crystal & space group & theory & mean Ti-site bond distance (CN = 6) [Å] \\
\hline
TiGeO$_4$ & P2$_1$/c & DFT-PBE & 1.973 \\
Ta2Nb2TiN5 & C2/m & DFT-PBEsol & 2.139 \\
H2CdTiO4 & Pm & DFT-PBEsol & 1.999 \\
TiPtSe4 & P2/m & r2SCAN+D3(BJ) & 2.561 \\
Al$_2$TiLi$_3$O$_6$ & C2/m & DFT-PBEsol & 2.031 \\
Sn$_2$TiSiO$_8$ & C2/m & DFT-PBE & 1.994 \\